DFT results

With rev-vdW-DF2//r²SCAN+rVV10, we obtain for the reaction Zr(NMe2)3* + F* + HNMe2(g) → Zr(NMe2)4* + HF(g) at a top Zr atom (originally bonded to 6 F) on β-ZrF4(-111) (1.80 nm² cell) (remark: not checked against measurements; a state may be metastable) a reaction energy of the ligand's uptake of 1.20 eV. With ωB97M-V//r²SCAN+rVV10, we obtain for the reaction Ga* + Cl* + CH3OH(g) → Ga(OCH3)* + HCl(g) at a top Ga atom (originally bonded to 3 N and 2 Cl) on GaN(0001), with three Cl for every four top Ga atoms (1.05 nm² cell) (remark: not checked against measurements; the polar slab has an unscreened field) a reaction energy of the ligand's uptake of 0.03 eV. With r²SCAN+rVV10, we obtain for the reaction Ni(PF3)3* + PF3(g) → Ni(PF3)4* at the added Ni atom (originally bonded to 3 Ni) on Ni(111) with an adatom (1.30 nm² cell) (remark: not checked against measurements; a state may be metastable) a reaction energy of the ligand's uptake of 0.47 eV. Calculations on the reaction La(dmae)2* + F* + Hdmae(g) → La(dmae)3* + HF(g) (dmae = 2-dimethylaminoethoxide) at a top La atom (originally bonded to 9 F) on LaF₃ surface with (0001) orientation (1.33 nm² cell) with HSE06-D3(BJ)//r²SCAN+rVV10 (remark: not checked against measurements; a state may be metastable; crowded by its periodic images) yield a reaction energy of the ligand's uptake of 0.21 eV. Calculations on the reaction Ba* + F* + Ga(NMe2)3(g) → Ba(NMe2)* + GaF(NMe2)2(g) at a top Ba atom (originally bonded to 7 F) on BaF₂ surface with (111) orientation (1.48 nm² cell) with HSE06-D3(BJ)//r²SCAN+rVV10 (remark: not checked against measurements) yield a reaction energy of the ligand's uptake of 1.41 eV. With r²SCAN+rVV10, we obtain for the reaction La* + N2H4(g) → La(N2H4)* at a top La atom (originally bonded to 8 Cl) on LaCl₃ surface with (101̄0) orientation (1.96 nm² cell) (remark: not checked against measurements) a reaction energy of the ligand's uptake of -1.28 eV. With r²SCAN+rVV10, we obtain for the reaction GaI2* + F* + HI(g) → GaI3* + HF(g) at the added Ga atom (originally bonded to 6 F) on (011̄2) GaF₃ with one additional GaF₃ unit (2.01 nm² cell) (remark: not checked against measurements; a state may be metastable) a reaction energy of the ligand's uptake of 0.04 eV. With HSE06-D3(BJ)//r²SCAN+rVV10, we obtain for the reaction ScBr* + F* + HBr(g) → ScBr2* + HF(g) at a top Sc atom (originally bonded to 6 F) on hexacoordinate site on the (100) face of ScF₃ (1.62 nm² cell) (remark: not checked against measurements) a reaction energy of the ligand's uptake of -0.01 eV. Calculations on the reaction Mg* + F* + H(Me2amd)(g) → Mg(Me2amd)* + HF(g) (Me2amd = N,N'-dimethylacetamidinate) at a top Mg atom (originally bonded to 5 F) on MgF₂ surface with (110) orientation (1.58 nm² cell) with rev-vdW-DF2//r²SCAN+rVV10 (remark: not checked against measurements) yield a reaction energy of the ligand's uptake of 0.47 eV. With HSE06-D3(BJ)//r²SCAN+rVV10, we obtain for the reaction Si* + F* + SiBr4(g) → SiBr* + SiFBr3(g) at a top Si atom (originally bonded to 3 N and 1 F) on Si₃N₄(0001) (beta phase) with surface concentrations of 6.0 × 10¹⁴ F/cm² and 6.0 × 10¹⁴ NH/cm² (1.50 nm² cell) (remark: not checked against measurements) a reaction energy of the ligand's uptake of 0.10 eV. With ωB97M-V//r²SCAN+rVV10, we obtain for the reaction Zr* + N2H4(g) → Zr(N2H4)* at the added Zr atom (originally bonded to 6 F) on β-phase ZrF₄(100) with a single added ZrF₄ unit (1.54 nm² cell) (remark: not checked against measurements) a reaction energy of the ligand's uptake of -2.23 eV. With ωB97M-V//r²SCAN+rVV10, we obtain for the reaction Mn* + CH3CN(g) → Mn(CH3CN)* at a top Mn atom (originally bonded to 5 Cl) on MnCl₂ surface with (101̄4) orientation (1.58 nm² cell) (remark: not checked against measurements) a reaction energy of the ligand's uptake of -0.86 eV. Calculations on the reaction AlI* + F* + HI(g) → AlI2* + HF(g) at a top Al atom (originally bonded to 5 F) on alpha-AlF₃(112̄0) (1.39 nm² cell) with RPBE//r²SCAN+rVV10 (remark: not checked against measurements; a state may be metastable) yield a reaction energy of the ligand's uptake of 1.25 eV. Calculations on the reaction Cu(OH)* + Cl* + H2O(g) → Cu(OH)2* + HCl(g) at a top Cu atom (originally bonded to 4 Cl) on CuCl2(001) (1.67 nm² cell) with rev-vdW-DF2//r²SCAN+rVV10 (remark: not checked against measurements; a lower magnetic state may exist; its electronic state is in doubt) yield a reaction energy of the ligand's uptake of 0.51 eV. With ωB97M-V//r²SCAN+rVV10, we obtain for the reaction Ga* + Hacnac(g) → Ga(acnac)* + H* (on O) (acnac = 4-iminopent-2-en-2-olate) at a top Ga atom (originally bonded to 3 O) on unmodified β-Ga₂O₃(010) surface (1.37 nm² cell) (remark: not checked against measurements; the surface is metastable, as it has a lower form) a reaction energy of the ligand's uptake of -4.01 eV. Calculations on the reaction In* + iPrOH(g) → In(OiPr)* + H* (on O) at a top In atom (originally bonded to 5 O) on bare bixbyite In2O3(111) (1.78 nm² cell) with rev-vdW-DF2//r²SCAN+rVV10 (remark: not checked against measurements; a state may be metastable) yield a reaction energy of the ligand's uptake of -1.48 eV. With ωB97M-V//r²SCAN+rVV10, we obtain for the reaction Cu* + Cl* + H(Me2amd)(g) → Cu(Me2amd)* + HCl(g) (Me2amd = N,N'-dimethylacetamidinate) at a top Cu atom (originally bonded to 3 Cl) on CuCl(110) (1.60 nm² cell) (remark: not checked against measurements; the whole slab distorted, so it may not be the real surface) a reaction energy of the ligand's uptake of 0.25 eV. With RPBE//r²SCAN+rVV10, we obtain for the reaction Sn* + TMEDA(g) → Sn(TMEDA)* (TMEDA = tetramethylethylenediamine) at a top Sn atom (originally bonded to 5 O and 1 F) on fluorinated (110) surface of rutile SnO₂ bearing 9.3 F atoms per nm² (1.29 nm² cell) (remark: not checked against measurements; a state may be metastable; its electronic state is in doubt; sensitive to the slab's thickness) a reaction energy of the ligand's uptake of 1.60 eV. With HSE06-D3(BJ)//r²SCAN+rVV10, we obtain for the reaction Si(acnac)* + Hacnac(g) → Si(acnac)2* + H* (on O) (acnac = 4-iminopent-2-en-2-olate) at a top Si atom (originally bonded to 4 O) on amorphous SiO₂ with 1.4 free OH per nm² (1.45 nm² cell) (remark: not checked against measurements; a state may be metastable; another Si also takes a fifth neighbour, which the equation doesn't show; one patch of a glass that a learned potential made; the site is in a strained three-membered ring; the surface is metastable, as it has a lower form) a reaction energy of the ligand's uptake of -0.55 eV. With ωB97M-V//r²SCAN+rVV10, we obtain for the reaction Hf* + F* + H2(g) → HfH* + HF(g) at a top Hf atom (originally bonded to 6 F; already out on the surface, 6.3 Å from its lattice site) on fluorine-terminated m-HfO₂(1̄11) with a F surface density of 18.3 nm⁻² (in a rebuilt form of the surface, 1.31 nm² cell) (remark: not checked against measurements; the surface has many rebuilt forms, and lower ones may exist; the surface is metastable, as it has a lower form) a reaction energy of the ligand's uptake of 2.30 eV. With rev-vdW-DF2//r²SCAN+rVV10, we obtain for the reaction FeCl2* + F* + HCl(g) → FeCl3* + HF(g) at a top Fe atom (originally bonded to 5 F) on fivefold site of FeF₃(011̄2) (1.33 nm² cell) (remark: not checked against measurements; a state may be metastable) a reaction energy of the ligand's uptake of 0.64 eV. With rev-vdW-DF2//r²SCAN+rVV10, we obtain for the reaction Cd(NMe2)* + F* + Ga(NMe2)3(g) → Cd(NMe2)2* + GaF(NMe2)2(g) at a top Cd atom (originally bonded to 7 F) on CdF₂ surface with (111) orientation (1.50 nm² cell) (remark: not checked against measurements; a state may be metastable) a reaction energy of the ligand's uptake of 0.32 eV. With ωB97M-V//r²SCAN+rVV10, we obtain for the reaction Zn(OiPr)* + F* + iPrOH(g) → Zn(OiPr)2* + HF(g) at a top Zn atom (originally bonded to 5 F) on ZnF2(110) (1.65 nm² cell) (remark: not checked against measurements; a state may be metastable) a reaction energy of the ligand's uptake of 0.48 eV. Calculations on the reaction Y* + F* + SiH4(g) → YH* + SiH3F(g) at a top Y atom (originally bonded to 3 O and 3 F) on fluorine-terminated bixbyite-type Y₂O₃(111) with a F surface density of 3.1 nm⁻² (1.94 nm² cell) with rev-vdW-DF2//r²SCAN+rVV10 (remark: not checked against measurements) yield a reaction energy of the ligand's uptake of 1.28 eV.